Calculated properties

ZnLaSr₂Te₂ (P3̄m1) was studied in r²SCAN, where its total magnetic moment per atom equals 0.00 Bohr magnetons per atom.
Within r²SCAN+rVV10, SnZnCu₂Te₂Se₂ (C2) is found to have a total magnetic moment per atom of 0.00 Bohr magnetons per atom.
Within r²SCAN, Mo₃V₂H (I4̄m2) is found to have a total magnetic moment per atom of 0.00 Bohr magnetons per atom.
Within r²SCAN, W2OsIr (Pmm2) is found to have a total magnetic moment per atom of 0.00 Bohr magnetons per atom.
Bi₄Au₃Lu₃ (I4̄3d) was studied in r²SCAN+rVV10, where its total magnetic moment per atom equals 0.00 Bohr magnetons per atom.
Be₄HgTe₅ (I4̄m2) was studied in r²SCAN, where its total magnetic moment per atom equals 0.00 Bohr magnetons per atom.
Within HSEsol, ordered In₀.₅Ga₀.₅Te₀.₅Se₀.₅ (P6₃mc) is found to have a total magnetic moment per atom of 0.00 Bohr magnetons per atom.
Within r²SCAN, Al₃Cs₃OSe₅ (P1̄) is found to have a total magnetic moment per atom of 0.00 Bohr magnetons per atom.
In₂BaO₃ (P6₃22) was studied in r²SCAN, where its total magnetic moment per atom equals 0.00 Bohr magnetons per atom.
Within r²SCAN, BaGa(BO3)F2 (P63/m) is found to have a total magnetic moment per atom of 0.00 Bohr magnetons per atom.
Within r²SCAN, Mg5Zn(NO3)(OH)7F4 (P21) is found to have a total magnetic moment per atom of 0.00 Bohr magnetons per atom.
Ca5Sm2Rh (P21/m) was studied in PBEsol (remark: 4f moments left out), where its total magnetic moment per atom equals 0.00 Bohr magnetons per atom.
Within HSE06, paratellurite (tellurium(IV) oxide) is found to have a total magnetic moment per atom of 0.00 Bohr magnetons per atom.
Within r²SCAN+rVV10, In₆Hg₃P₅S₄ (I4̄m2) is found to have a total magnetic moment per atom of 0.00 Bohr magnetons per atom.
PbPoO3 (R3c) was studied in r²SCAN+rVV10, where its total magnetic moment per atom equals 0.00 Bohr magnetons per atom.
Within r²SCAN, BC₂N (R3m) is found to have a total magnetic moment per atom of 0.00 Bohr magnetons per atom.